Calculated properties

crystal; case; theory; remark; quadrupole coupling C_Q of ⁶⁷Zn [MHz]
underdense amorphous InGaZnO4 of density 5.24 g/cm³; "Zn atom (bonded to 4 O; 3.67 Å from the defect) at an O vacancy holding one H (charge +1; as H on metal; the missing O was bonded to 2 In and 2 Zn; nearest metals Zn at 1.7 Å, In at 2.3 Å, Zn at 2.4 Å, In at 2.8 Å and Zn at 4.3 Å)"; HSE06 on r2SCAN geometries; "such values missed their lab check; a learned potential made the glass; includes a lasting rearrangement of the glass"; 37.9